Calculated properties

Crystal  System  Functional  Remark  Result
Br-substituted SnO2 (P42/mnm, 1.04% of the O sublattice, dopant concentration 5.7×10²⁰ cm⁻³)  periodic doping, neutral dopants in a C2v configuration, cell held at the pristine r2SCAN size and shape, no spin-orbit interaction  TASK on r2SCAN geometries  the same calculation in HSE06 missed its lab check; another form is close in energy, and other methods may prefer it  computed change in the band gap (undoped host with as many electrons in jellium) -0.010 eV; rise of the absorption edge (undoped host with as many electrons in jellium) 0.949 eV; optical effective mass (undoped host with as many electrons in jellium) 0.357 m_e; unscreened plasma energy (undoped host with as many electrons in jellium) 1.49 eV
InP (F-43m) with Hg replacing 3.12% of the In atoms (6.1×10²⁰ cm⁻³)  periodically repeated neutral impurity, at the pure host's r2SCAN+rVV10 lattice constants, SOC not included  TASK on r2SCAN geometries  the same calculation in HSE06 missed its lab check  computed change in the band gap (undoped host with as many holes in jellium) 0.015 eV; rise of the absorption edge (undoped host with as many holes in jellium) 0.343 eV; optical effective mass (undoped host with as many holes in jellium) 0.500 m_e; unscreened plasma energy (undoped host with as many holes in jellium) 1.30 eV